Simulation summary

With r2SCAN+rVV10, we obtain for initially clean α-Al2O3(1-102) after 1:2 replacement of oxygen by fluorine (1.6 O nm⁻² replaced) (1.22 nm² cell) (remark: a rebuilt layer, which a real surface needn't reach) a number of cleaved back bonds in the supercell of 2.